First-principles data

With r²SCAN+rVV10, we obtain for Se on the P site (Se_P) (next to 4 In) in In7AlP2Sb6 [Pm, No. 6] (1 of 4 replaced) a substitution energy of -0.21 eV. With DFT (LDA), we obtain for Fe substituting for Pt in Ba3PtO4 [I4/mmm] (1 in 4) (remark: doubtful: it includes the strain energy of another functional's geometry) a substitution energy of -0.29 eV. With PET-OMat-S+D3(BJ) (machine-learned potential), we obtain for Ba on the Rb site (Ba_Rb) (site 2 of 2) in CsRb4I5 [R-3m, No. 166] (1 of 12 replaced) a substitution energy of 0.26 eV. Calculations on Bi on the Ge site (Bi_Ge) (next to 2 Ge, 3 Si and 5 W) in W4MoGe5Si5 [P1, No. 1] (1 of 10 replaced) with DFT-r2SCAN yield a substitution energy of 3.24 eV. With SevenNet-l3i5 (machine-learned potential), we obtain for Al on the Fe site (Al_Fe) in WFe2Ni [P4/mmm, No. 123] (1 of 16 replaced) a substitution energy of -0.32 eV. Calculations on As substituting for Ge (4-fold site) in Ti2IrGe2 [C2/m] (1 in 12) with PET-OMAD-S (machine-learned potential) yield a substitution energy of 0.22 eV. Calculations on W on the Hf site (W_Hf) in HfTi4C5 [R-3m, No. 166] (1 of 4 replaced) with DFT-r2SCAN yield a substitution energy of 1.32 eV. Calculations on Zn substituting for Ag (site 3 of 6) in Ag2Cu [P3m1] (1 in 24) with r²SCAN+SOC yield a substitution energy of -0.15 eV. With DFT-HSE06, we obtain for Na substituting for Zr in monoclinic ZrO2 [P21/c] (1 in 8) a substitution energy of 12.49 eV. With DFT-r2SCAN, we obtain for Pb substituting for Al (site 1 of 3) in Ni4AuAl3 [P4/mmm] (1 in 12) a substitution energy of 3.30 eV. Calculations on P on the N site (P_N) (site 1 of 2) in Y5TiN6 [C2/m, No. 12] (1 of 18 replaced) with DFT-r2SCAN yield a substitution energy of 2.23 eV. Calculations on W on the Ti site (W_Ti) (site 3 of 4) in Ti5Nb3CN7 [Cm, No. 8] (1 of 10 replaced) with DFT-PBEsol yield a substitution energy of 3.30 eV. Calculations on Ba substituting for Rb in RbKCuAs [P21/m] (1 in 8) with PET-OMAD-S (machine-learned potential) yield a substitution energy of -0.42 eV. Calculations on Cu substituting for Pd in CaPd4Sn2 [I4/mcm] (1 in 16) with PET-OMat-S (machine-learned potential) yield a substitution energy of 0.55 eV. Calculations on Mo on the Nb site (Mo_Nb) in MgNbPd6 [P4/mmm, No. 123] (1 of 4 replaced) with DFT-HSE06 yield a substitution energy of 2.13 eV. With PET-MAD-S 1.6 (machine-learned potential), we obtain for Ca on the Ba site (Ca_Ba) (10-fold site) in Ba2GeBi2 [C2/m, No. 12] (1 of 12 replaced) a substitution energy of 0.82 eV. Calculations on Cl on the Se site (Cl_Se) (site 1 of 2) in Pb7S2Se3Te2 [P-1, No. 2] (1 of 6 replaced) with BLYP (remark: doubtful: it includes the strain energy of another functional's geometry) yield a substitution energy of -0.32 eV. With mBEEF, we obtain for vanadium on the Ge site in α-quartz germanium dioxide (1 of 9 replaced) (remark: doubtful: it includes the strain energy of another functional's geometry) a substitution energy of -1.60 eV. With DFT-r2SCAN, we obtain for Li on the Hg site (Li_Hg) in zinc-blende mercury selenide [F-43m, No. 216] (1 of 16 replaced) a substitution energy of -1.29 eV. Calculations on Zn on the Ga site (Zn_Ga) in chalcopyrite copper gallium sulfide (1 of 8 replaced) with DFT-PBEsol yield a substitution energy of 0.34 eV. With DFT-HSE06, we obtain for Zr substituting for Hf in Sc4Hf3TaN8 [R-3m] (1 in 6) a substitution energy of -0.03 eV. Calculations on a Bi atom occupying an Ir lattice site in orthorhombic IrTaSi [Pnma] (sublattice concentration 1/8) with DFT-HSE06 yield a substitution energy of 7.48 eV. With DFT (LDA), we obtain for As on the S site (As_S) (site 1 of 5) in CdZn5S5Se [Cm, No. 8] (1 of 15 replaced) (remark: doubtful: it includes the strain energy of another functional's geometry) a substitution energy of 2.64 eV. With DFT-HSE06, we obtain for S on the Se site (S_Se) in Zr3Zn4Se [I4/mcm, No. 140] (1 of 4 replaced) a substitution energy of -0.60 eV.